Simulation summary

| Crystal | Space group | Case | experimental value | Method | Remark | Result |
|---|---|---|---|---|---|---|
| In3AlP3As | Cm, No. 8 | - | - | GGA-PBEsol | - | computed minimum direct band gap 0.714 eV |
| YbNi2Si2 | I4/mmm, No. 139 | - | - | GGA-PBEsol | - | lowest optical phonon frequency at Γ (imaginary shown as negative) 132.1 cm-1 |
| RuGe2 | C2/m, No. 12 | +1% [100] uniaxial strain, lateral dimensions fixed | - | GGA-PBEsol | - | DOS near EF (about ±0.2 eV) 0.217 states/eV per atom; strain energy Es 1.572 meV per atom; uniaxial stress (tension positive) 3.342 GPa |
| BeHg3S2Se2 | Fmm2 | +1% biaxial strain in the (001) plane | - | HSE | - | first-shell Be bond distance (max.) 2.283 Å; strain along the (001) plane normal -1.301 % |
| La2W2O9 | P-1, No. 2 | - | - | r2SCANh | - | computed minimum direct band gap 4.266 eV |
| AuZn2 | C2/m, No. 12 | - | - | HSE | - | DOS near EF (about ±0.4 eV) 0.214 states/eV per atom |
| MgLi2SnSe3Te | Cm | - | - | HSE | - | mean atomic volume 27.2 Å3/atom |
| rock salt CdS | Fm-3m, No. 225 | -0.5% biaxial strain parallel to (110) | - | r²SCAN | - | strain energy Es 0.456 meV per atom; average in-plane stress (σxx + σyy)/2 (tensile > 0) -0.720 GPa |
| V5RhAl2 | P-4m2 | - | - | r²SCAN | - | volumetric mass density 6.330 g/cm3; average nearest-neighbour interatomic distance 2.425 Å; length of lattice vector a 4.732 Å; c 4.822 Å; average nearest-neighbor distance at the 12-coordinate Al site 2.662 Å |
| Y3PdCu2 | P4/mmm, No. 123 | - | - | r²SCAN | - | ρλ figure of merit for c-axis transport 14.64 10⁻¹⁶ Ω m² |
| V3Ge2Sn | P3m1, No. 156 | - | - | r²SCAN | doubtful | DOS near EF (about ±0.4 eV) 0.658 states/eV per atom; near-EF spin polarization 30.28 %; maximum spin magnetic moment on a single atom 2.916 μB |
| MnPb2 | I4/mcm, No. 140 | +4.5% shear, axes [110] and [001] | - | r²SCAN | - | net magnetization 0.00 Bohr magnetons per atom |
| BaCo2Ge2 | I4/mmm, No. 139 | - | - | GGA-PBEsol | - | mean atomic volume 18.8 Å3/atom |
| Zn2SnGeN4 | I-4 | - | - | GGA-PBEsol | - | lowest optical phonon frequency at Γ (imaginary shown as negative) 150.1 cm-1 |
| Pb3Se4 | C2/m | on the lattice of Sn3Se4 | - | PET-OMAD-S (machine-learned potential) | without LO-TO splitting | ω_max(Γ) 161 cm-1 |
| Cd2Ga2O5 | R3m, No. 160 | - | - | HSE | - | computed minimum direct band gap 1.413 eV; hole conductivity effective mass (directional harmonic mean) 1.850 m0 |
| InGaAlP3 | C2221, No. 20 | - | - | PET-OMAD-S+D3(BJ) (machine-learned potential) | - | shear modulus (VRH average) 36.82 GPa; VRH Young's modulus 95.75 GPa; Poisson's ratio (Voigt–Reuss–Hill average) 0.300; estimated Vickers hardness (empirical correlation) 5.559 GPa; longitudinal sound velocity vl (polycrystalline) 5.704 km s⁻¹; polycrystalline shear wave velocity 3.047 km s⁻¹ |
| Rb2Ag2HfS4 | C222, No. 21 | - | - | r²SCAN | - | electron effective mass 0.39 m0 |
| FeP4 | C2221, No. 20 | - | - | LAK | - | formation enthalpy -0.12 eV/atom |
| AgCuZn2 | P4/mmm, No. 123 | - | - | GGA-PBEsol | - | lowest optical phonon frequency at Γ (imaginary shown as negative) 106.7 cm-1 |
| NaLi2Nb3O6 | Cm, No. 8 | - | - | GGA-PBEsol | - | mean atomic volume 10.1 Å3/atom |
| Na2Li2ZrO4 | C2/m, No. 12 | - | - | MACE-MPA-0 (machine-learned potential) | - | shear modulus (VRH average) 36.32 GPa; VRH Young's modulus 90.94 GPa; Poisson's ratio (Voigt–Reuss–Hill average) 0.252; longitudinal sound velocity vl (polycrystalline) 5.902 km s⁻¹; polycrystalline shear wave velocity 3.398 km s⁻¹; Debye characteristic temperature from elastic data 482.6 K |
| MoGaO3 | P21/m | - | - | HSE | not the ground state | mean atomic volume 12.7 Å3/atom |
| PdNiSi | P4/nmm, No. 129 | - | - | PET-OMat-S (machine-learned potential) | - | formation enthalpy -0.66 eV/atom |
| Rh2CuAl5 | Pm | - | - | GGA-PBEsol | - | bulk resistivity at room temperature 15.1 μΩ-cm |
| AlB2-type MgB2 | P6/mmm, No. 191 | - | formation enthalpy = -13.3 kcal/mol, or -0.192 eV/atom (298 K) | HSE | doubtful: it includes the strain energy of another functional's geometry | formation enthalpy -0.12 eV/atom |
| Sc4AlC2Sb | P-6m2 | - | - | MACE-MPA-0 (machine-learned potential) | - | elastic tensor component C44 40.37 GPa; Poisson's ratio (Voigt–Reuss–Hill average) 0.249; longitudinal sound velocity vl (polycrystalline) 5.836 km s⁻¹; polycrystalline shear wave velocity 3.373 km s⁻¹; Debye characteristic temperature from elastic data 426.3 K |
| RhAsS | P213 | - | - | r2SCAN+rVV10 | doubtful: it includes the strain energy of another functional's geometry | formation enthalpy -0.79 eV/atom |
| SrAl2PtPb | I4mm, No. 107 | - | - | GGA-PBEsol | - | mean atomic volume 22.6 Å3/atom |
| HfZrMo2N4 | P2/m, No. 10 | - | - | PET-MAD-S 1.6 (machine-learned potential) | - | lowest optical phonon frequency at Γ (imaginary shown as negative) 19.69 cm-1 |
| AgTi4 | I4/mmm, No. 139 | +1.5% shear, axes [100] and [001] | - | PET-OMat-S (machine-learned potential) | - | strain energy Es 0.764 meV per atom; τ_shear 0.944 GPa |
| LaWO4 | Cmmm, No. 65 | - | - | HSE | - | mean atomic volume 14.3 Å3/atom |